Cl$_{6}$MgTlY [P$\bar{3}$1c] by r2SCAN+rVV10 shifted to the HSE06 gap → refractive index extrapolated to infinite wavelength 1.76, ion-clamped dielectric constant 3.11, refractive index n (λ = 589 nm) 1.80, long-wavelength Δn 0.002, optical birefringence at 589 nm 0.001, ν$_{d}$ 33
Ga$_{2}$Pt$_{4}$U$_{3}$ [C2/m] by r2SCAN → size of the spin moment per uranium atom with spin-orbit interaction included 1.84 μ_B
Ga$_{4}$Ru$_{5}$Ti [P4/mmm] by r2SCAN → d$_{NN}$(Ru–Ga) 2.60 angstrom, d$_{NN}$(Ti–Ru) 2.62 angstrom
FeNi2Ir [P4/mmm] by r2SCAN → volume-normalised absorption cross-section of a small spherical particle in water over 400–700 nm 10 μm²/μm³, volume-normalised absorption cross-section of a small spherical particle in water over 700–1350 nm 3.4 μm²/μm³